{"formula": "TaCl5 adsorbed on bare Rh(111)", "case": "coverage 1.01 per nm², intact", "xc": "vdW-DF2", "remark": "the same calculation in r2SCAN+rVV10 missed its lab check", "adsorption energy (negative if bound) [eV]": -1.61}
{"formula": "neutral Zr atom interacting with a second neutral Zr atom in vacuum", "case": "lowest-lying state found, measured from the free-atom dissociation limit", "xc": "scalar-relativistic LDA", "remark": "not checked against measurements; the basis may hold a barely bound electron too tightly", "interaction energy (0.35 Å apart) [eV]": 6572.8}
{"formula": "pair of neutral Ti and Ba atoms in vacuum", "case": "lowest-lying state found, measured from the free-atom dissociation limit", "xc": "scalar-relativistic Hartree-Fock", "remark": "not checked against measurements", "interaction energy (1.3 Å apart) [eV]": 59.31, "interaction energy (1.4 Å apart) [eV]": 41.87, "interaction energy (1.5 Å apart) [eV]": 29.84, "interaction energy (1.6 Å apart) [eV]": 21.48, "interaction energy (1.8 Å apart) [eV]": 11.27, "interaction energy (2 Å apart) [eV]": 6.221}
{"formula": "α-quartz silica", "sg": "No. 154", "case": "Oᵢ–Ge_Si complex, charge -2, atom: Ge with 5 O at 1.79 to 1.86 Å, part of the defect", "xc": "PBEsol ΔSCF on r2SCAN geometries", "remark": "such values missed their lab check", "core-level Ge 2p binding-energy shift (relative to Ge on Si's site at charge 0) [eV]": -3.21}
{"formula": "HF-modified AlN(0001) (8.0 HF adsorbed per nm², top Al initially 75% NH₂-capped and 25% NH₃-capped)", "case": "1.00 nm² supercell", "xc": "r2SCAN+rVV10", "remark": "the polar slab has an unscreened field", "mean Bader charge (added H bonded to 1 N) [e]": 0.40, "mean H-N bond length (added H bonded to 1 N) [Å]": 1.022}
{"formula": "glassy Ga₂O₃", "case": "Ga atom (bonded to 5 O; 3.75 Å from the defect) at interstitial H (charge -1; as H on metal; nearest metals Ga at 1.6 Å, Ga at 2.1 Å, Ga at 2.8 Å, Ga at 2.8 Å and Ga at 3.5 Å)", "xc": "r2SCAN", "remark": "not checked against measurements; a learned potential made the glass; usually not the lowest form at this charge; without the cell's charged background, about 0.2 eV higher per unit of positive charge; with the core hole its sign may differ", "initial-state Ga 1s binding-energy shift (relative to its element's mean in the defect-free film) [eV]": -0.52, "initial-state Ga 1s binding-energy shift (relative to the same atom without the defect) [eV]": -0.29}
{"formula": "an isolated pair of neutral Mn and Ga atoms", "case": "lowest electronic state found", "xc": "scalar-relativistic r2SCAN", "highest occupied orbital energy (1.2 Å apart) [eV]": -3.72, "highest occupied orbital energy (1.3 Å apart) [eV]": -4.07, "highest occupied orbital energy (1.4 Å apart) [eV]": -4.18, "highest occupied orbital energy (1.5 Å apart) [eV]": -4.31, "highest occupied orbital energy (1.6 Å apart) [eV]": -4.45, "highest occupied orbital energy (1.8 Å apart) [eV]": -4.40}
{"formula": "amorphous Al2O3 with 7.2 OH per nm²", "case": "reaction Si(nPr)Cl3 → Si(nPr)Cl2* + Cl* (Si(nPr)Cl3 = trichloro(propyl)silane), 1.11 nm² cell", "xc": "r2SCAN+rVV10", "remark": "one patch of a glass that a learned potential made; the slab has a lower form", "Si-O distance at the transition state (a bond that the reaction forms) [Å]": 1.99, "Cl-Al distance at the transition state (a bond that the reaction forms) [Å]": 3.00, "Si-Cl distance at the transition state (a bond that the reaction breaks) [Å]": 2.14, "lower bound on the transition state's imaginary frequency [cm-1]": 25}
{"formula": "a-InZnO (In:Zn = 1:1)", "case": "O atom (bonded to 4 Zn at 1.93 to 2.04 Å), quenched structure 3, no defects", "xc": "LAK on r2SCAN geometries", "remark": "such values missed their lab check; a learned potential made the glass", "quadrupole coupling C_Q of ¹⁷O [MHz]": 2.35}
{"formula": "wurtzite Al₀.₇₅Sc₀.₂₅N with Zn on 18.8% of the cation sites and compensating vacancies on 6.25% of the N sites", "case": "zero stress, single Al₂₇Sc₁₂Zn₉N₄₅ SQS, homogeneous polarization switching via the nonpolar h-BN-like phase", "xc": "HSE06 on r2SCAN+rVV10 geometries", "theoretical band gap (at the transition state) [eV]": 1.6}
{"formula": "CH₃CH₂CH₃* → CH₃CH₂CH₂* + H* on the Si-terminated tetragonal MoSi₂(112) surface", "xc": "harmonic transition-state theory on r2SCAN+rVV10//rev-vdW-DF2", "remark": "the same calculation in rev-vdW-DF2 missed its lab check on barriers", "log10 of the forward rate constant in s⁻¹ (200 °C)": -1.1, "log10 of the forward rate constant in s⁻¹ (300 °C)": 1.2, "log10 of the forward rate constant in s⁻¹ (400 °C)": 2.7, "log10 of the backward rate constant in s⁻¹ (300 °C, per site at unit coverages)": -5.9, "log10 of the reaction probability per collision from the gas (300 °C)": -11.3}
{"formula": "the gas-phase dissociation GaCl2(NEt2)⁺ → GaCl2⁺ + NEt2", "xc": "ωB97M-V//ωB97X-D3(BJ)", "remark": "not checked against measurements", "dissociation energy at 0 K [eV]": 3.15}
{"formula": "CH₃CH* + O* → CH₃C* + OH* step on the (110) surface of W", "xc": "rev-vdW-DF2", "C-H distance in the transition state (breaking bond) [Å]": 1.57, "H-O distance in the transition state (forming bond) [Å]": 1.21, "magnitude of the transition state's imaginary frequency (rigid slab) [cm-1]": 1397, "net Bader charge on the adsorbate in the transition state [e]": -1.71, "zero-point correction to the forward barrier [eV]": -0.11}
{"formula": "bare W(110) versus amorphous Si3N4 with 4.3 NH2 and 4.3 NH per nm²", "case": "initial uptake of MoCl5 after the inhibitor 2,2,6,6-tetramethyl-3,5-heptanedione (enol) (100 Pa; a layer with a one-molecule gap in each cell wherever it stays), precursor at 10 Pa", "xc": "transition-state theory on optB88-vdW//r2SCAN+rVV10 (no better than guessing on published processes)", "remark": "r2SCAN+rVV10 missed its lab check on sticking probabilities; first steps on ideal surfaces, not a film's selectivity; one patch of a glass that a learned potential made; the slab has a lower form; this approach missed its lab check on selectivity; uptake on Si3N4 may be too high; uptake on W(110) may be too high", "log10 of the uptake rate on W(110) over that on Si3N4 (250 °C)": 0.0, "log10 of the uptake rate on W(110) over that on Si3N4 (400 °C)": 0.0, "log10 of the uptake rate on W(110) over that on Si3N4 (550 °C)": 0.2}
{"formula": "antipolar Pbca HfO₂ (100) slab in vacuum (6 cation layers)", "case": "indexed in a 10.0 × 5.2 × 5.0 Å basis, double-sided NH₃ adsorption, 2 per side per 26 Å² cell", "xc": "r2SCAN+rVV10", "remark": "not checked against measurements", "mean bond length in cation layer 1 (counted from the surface, mean of both faces) [Å]": 2.146, "mean bond length in cation layer 2 (counted from the surface, mean of both faces) [Å]": 2.131, "mean bond length in cation layer 3 (counted from the surface, mean of both faces) [Å]": 2.133}
{"formula": "gas-phase dissociation YCl3(SMe2) → YCl2(SMe2) + Cl", "xc": "ωB97M-V//ωB97X-D3(BJ)", "remark": "not checked against measurements", "bond dissociation energy at 0 K [eV]": 5.78}
{"formula": "the gas-phase reaction MoCpH(CO)3 + NH3 → MoCp(NH2)(CO)3 + H2", "xc": "CCSD(T)//PBE0-D3(BJ)", "remark": "not checked against measurements", "reaction enthalpy at 298 K [kJ/mol]": 86.4}
{"formula": "clean Ir(111)", "case": "C atom (bonded to 2 H and 2 C; one of 2 alike) of intact adsorbed Ru(EtCp)2, surface concentration Γ = 0.98 nm⁻²", "xc": "PBEsol ΔSCF on r2SCAN+rVV10 geometries", "remark": "not checked against measurements; partly dissociated, with a bond stretched by over 18%; at best metastable, as a reacted form is lower; the hole is probably overscreened in this small cell; a charge-transfer final state, so the main line may lie higher", "core-level C 1s binding-energy shift (relative to C bonded to 2 H and 2 C in gaseous Ru(EtCp)2, after adding the adsorbate-free surface's work function) [eV]": 0.87}
{"formula": "pristine surface of amorphous InGaZnO₄", "case": "N atom (bonded to 2 C and Hf, and to Ga of the surface) of intact adsorbed HfCp(NMe2)3, surface concentration Γ = 0.86 nm⁻²", "xc": "r2SCAN on r2SCAN+rVV10 geometries", "remark": "one small patch, and a learned potential made the glass", "Bader charge of N (ground state) [e]": -1.26, "Bader charge of N (with the core hole, counting its charge) [e]": -1.20, "adsorbate's gain of Bader electrons with the core hole (which overstates the charge transfer)": 0.24}
{"formula": "CH₂CHCH* on TiSi₂(131) (C54 phase, Si/Ti termination, cell with a < b < c)", "xc": "rev-vdW-DF2", "shortest bond from adsorbate C to surface Si [Å]": 1.88, "shortest bond from adsorbate C to surface Ti [Å]": 2.28, "shortest bond from adsorbate H to surface Ti [Å]": 2.07, "longest C-H bond length within the adsorbate [Å]": 1.12, "longest C-C bond length within the adsorbate [Å]": 1.43}
{"formula": "N₂O(ads) → N₂(ads) + O(ads) on the Ru(0001) surface", "xc": "rev-vdW-DF2", "N-O distance in the transition state (breaking bond) [Å]": 1.43, "magnitude of the transition state's imaginary frequency (rigid slab) [cm-1]": 54, "net Bader charge on the adsorbate in the transition state [e]": -1.20, "zero-point correction to the forward barrier [eV]": -0.01}
{"formula": "nickel monoaluminide", "sg": "No. 221", "case": "[001](110) slip, compressed by 3% perpendicular to the plane, with the work term for that constant stress included", "xc": "r2SCAN", "remark": "not checked against measurements", "unstable stacking fault energy (relaxed only along the normal) [mJ/m²]": 1821, "fraction of the slip at the energy's maximum (relaxed only along the normal)": 0.5, "greatest restoring stress (relaxed only along the normal) [GPa]": 20.65}
{"formula": "clean Cu(111)", "case": "reaction SiMe3(NHSiMe3) → SiMe3* + NHSiMe3* (SiMe3(NHSiMe3) = hexamethyldisilazane), surface cell area 0.88 nm²", "xc": "r2SCAN+rVV10", "remark": "crowded by its periodic images", "Si-N distance at the transition state (a bond that the reaction breaks) [Å]": 2.09, "lower bound on the transition state's imaginary frequency [cm-1]": 94}
{"formula": "Mg/Ti co-substituted wurtzite AlN with cation-site fractions of 4.17% Mg and 4.17% Ti", "case": "no applied stress, one SQS realization with cell contents Al₄₄Mg₂Ti₂N₄₈, uniformly poled (one domain)", "xc": "r2SCAN", "remark": "not checked against measurements", "piezoelectric constant e33 [C/m²]": 1.56, "piezoelectric constant e31 [C/m²]": -0.57, "piezoelectric constant e15 [C/m²]": -0.28, "piezoelectric constant e31,f of a clamped film [C/m²]": -1.05}